HSE06-D3(BJ)//r²SCAN+rVV10 with a ωB97M-V cluster correction predicts that the etch step (*Ge)2GeI2 + I(g) → (*Ge)GeI3 + *Ge• (I• breaking the Ge-Ge back bond; once the site has reacted with 1 HI) on Ge(111), with one H on each top Ge atom (1.25 nm² cell) (remark: not checked against measurements; without the halogen atom's spin-orbit coupling) has a reactant adsorption energy before reaction (negative means binding) of -0.55 eV.
r²SCAN+rVV10 predicts that the etch step (*N)2SiF2 + Cl(g) → (*N)SiClF2 + *N• (Cl• breaking the Si-N back bond, from the Si side; once the site has reacted with 1 HF) on amorphous Si3N4 with 4.3 F and 4.3 NH per nm² (at a site where one Si atom starts bonded to F at 1.58, F at 1.58, N at 1.73, N at 1.74 Å, 1.16 nm² cell) (remark: not checked against measurements; one patch of a glass that a learned potential made; one site of one small amorphous model; the surface is metastable, as it has a lower form; without the halogen atom's spin-orbit coupling) has a reactant adsorption energy before reaction (negative means binding) of -0.99 eV and an E_rxn at the lowest-energy site found, separated reactants → product of -0.85 eV.